Calculated properties

| Formula | Case | Functional | Remark | Result |
|---|---|---|---|---|
| bare a-InGaZnO₄ | surface Zn atom (bonded to 3 O, and to N of the adsorbate; 1.6 Å below the adsorbate-free surface's top heavy atom) beside intact adsorbed Sn(NMe2)4, coverage 0.86 per nm² | r2SCAN+rVV10 | one small patch, and a learned potential made the glass | shortest bond length Zn-O 1.95 Å; longest bond length Zn-O 2.01 Å; bond length Zn-N (to the adsorbate) 2.03 Å |
| Pca2₁ Hf₀.₅Zr₀.₅O₂ with 9.38% Ce on the cation sites | stress-free, one quasi-random Zr15Hf14Ce3O64 cell | DFT-LDA | - | lattice constant a 5.222 Å; lattice constant b 5.038 Å; lattice constant c 5.061 Å |
| the aqueous reaction H2O2 + SiH(GeH3)3 → H2O + Si(OH)(GeH3)3 | undissociated molecules at 1 mol/L in pure water, no explicit solvent | r2SCAN-D4/SMD//B3LYP-D4 | checked against only a few measurements | Gibbs energy of reaction at 25 °C -393.1 kJ/mol |
| 4H-silicon carbide | Mg_Si-Hᵢ pair, 4H polytype, charge 0, spin 1/2, on the quasi-cubic site of Si, about C1 symmetry, nucleus: Si with 4 C at 1.85 to 1.89 Å, 1.85 Å from the atom with the most spin, the lower in isotropic coupling's size of 2 such | PBEsol on HSE06 geometries | the isotropic part lacks core polarization | isotropic ²⁹Si hyperfine coupling a 14.6 MHz; axial ²⁹Si hyperfine coupling b (A∥ = a + 2b) 0.12 MHz |
| gas-phase dissociative electron attachment e⁻ + BMeI → BI + CH3⁻ | - | ωB97M-V//ωB97X-D3(BJ) | not checked against measurements | thermochemical threshold energy at 0 K 2.92 eV |
| a single Mo adatom on one layer of pseudomorphic Rh on Ir(111) | - | r2SCAN+rVV10 | this method missed its lab check on metal adatoms; the program warned about an electronic state; the added element's arrangement is assumed | adsorption energy from the free atom (negative if bound) -4.470 eV |
| aqueous equilibrium [TaO(OH)3(H2O)2] + HSO3⁻ + H⁺ ⇌ [Ta(SO3)(OH)3(H2O)] + 2 H2O | ligand, in any protonation state: sulfite | ωB97M-V/SMD//B3LYP-D4 with 12 explicit outer waters | not checked against measurements, and ωB97M-V/SMD's mean absolute error on binding constants is 1.8 log units | log10 of the equilibrium constant at 25 °C 5.7; standard Gibbs energy of reaction at 25 °C -32.5 kJ/mol |
| gas-phase reaction CH3NH2 → CH2NH + H2 | - | transition-state theory on PBE0-D3(BJ) with Lindemann falloff | the same calculation in ωB97M-V missed its lab check on main-group rates | log10 of the rate constant in s⁻¹ (300 °C, in 100 Pa of N2) -25.0 |
| a 4-layer stack of WSi2N4 in AbBcBbA BcCaCcB AbBcBbA BcCaCcB stacking | sites lettered from the bottom, anions in capitals | r2SCAN+rVV10 | not checked against measurements | mean electrostatic potential at layer 2's atoms minus layer 1's (from the bottom) 131.8 mV; electron transfer upward from layer 1 to layer 2 -2.68 ×10¹² cm⁻²; mean electrostatic potential at layer 3's atoms minus layer 2's (from the bottom) -127.5 mV; electron transfer upward from layer 2 to layer 3 2.71 ×10¹² cm⁻²; mean electrostatic potential at layer 4's atoms minus layer 3's (from the bottom) 124.3 mV; electron transfer upward from layer 3 to layer 4 -2.68 ×10¹² cm⁻² |
| amorphous oxide with a metal composition of In:Ga:Zn = 4:2:3 | Zn atom (bonded to 4 O at 1.91 to 2.02 Å), defect-free, quenched sample 1 | r²SCAN | such values missed their lab check; a learned potential made the glass | quadrupole coupling C_Q of ⁶⁷Zn -22.6 MHz; field-gradient asymmetry η 0.24 |
| otherwise hydrogen-terminated Si(111) surface | reaction SiH2Cl2(g) → SiHCl2* + H* (dissociative adsorption) at two neighbouring top atoms (bare Si and bare Si), 1.15 nm² cell | HSE06-D3(BJ)//r2SCAN+rVV10 | not checked against measurements | adsorption energy before reaction (negative if bound) -0.49 eV; reaction energy (from the separated reactants to the product) -2.76 eV |
| interstitial H near the interface of Al2O3 on Al0.25Ga0.75N(0001) | 5.0 Å into the amorphous Al2O3 from interface 1, the Ga face, (0001), of Al0.25Ga0.75N against Al2O3, bonded to 1 O at charge +1, bonded to 2 Al at charge -1, Fermi level at the VBM of Al0.25Ga0.75N, against H2 molecules | HSE | one site in one model; not checked against measurements | formation energy (charge +1) -2.57 eV |